Computed values

Task: estimate the HSE06 result for KCuO [I4/mmm].
Answer: calculated Eg (direct) 2.92 eV

Q: What does r2SCAN give for Mn2Fe2N [P4/mmm]?
A: The magnetic moment is 0.98 μB/atom.

Task: estimate the HSE06 result for barium azide [P2₁/m].
Answer: high-frequency dielectric constant ε∞ 2.84, lowest Γ-point optical vibrational wavenumber 45 cm-1 and highest Γ-point phonon frequency including LO–TO splitting 2303 cm-1

Q: What does r2SCAN give for MoBe4C3 [R-3m]?
A: The calculated electronic band gap is 0.16 eV.

Task: estimate the r2SCAN result for LiHg₂In₂ intermetallic [I4/mmm] (non-spin-polarized).
Answer: crystal density 9.09 g/cm³, cohesive energy per atom 1.59 eV per atom and N(EF) 0.317 per eV per atom

Task: estimate the HSE06 result for half-Heusler MgLiP.
Answer: calculated Eg (direct) 3.30 eV

Task: estimate the HSE06 result for ThTiCl₈ (thorium titanium chloride) [C2].
Answer: calculated electronic band gap 3.55 eV

Q: What does r2SCAN+rVV10 give for InTe₂ (indium telluride) [P-3m1]?
A: The calculated electronic band gap is 0.00 eV.

Q: What does isotropic Eliashberg theory in PBEsol give for LaBeSi (lanthanum beryllium silicide) [P6₃/mmc]?
A: The isotropic Eliashberg Tc is 3.9 K.

Q: What does PBEsol give for SrGa3Ge [I4mm] (wavelength: 800, thickness: 10)?
A: The chroma C* is 3, the solar absorption efficiency of a flat surface is 34 %, the daylight transmittance at a film thickness of 10 nm is 14 %, the hyperbolic bandwidth is 0.00 eV and the absolute reflectance anisotropy between polarizations at 800 nm is 15 points.

Task: estimate the r2SCAN+D4 result for WMoO₆ (tungsten molybdenum oxide) [Pm].
Answer: electron band mass 0.91 m_0

Q: What does the Bethe-Salpeter equation (on r2SCAN's bands) give for KNH2 [P21/m]?
A: The first bright exciton's total oscillator strength is 1.34 per nm³, the ΔEST is 259.8 meV, the BSE binding energy of the lowest singlet exciton is 0.969 eV and the E(first bright exciton) − E(S1) is 0.000 meV.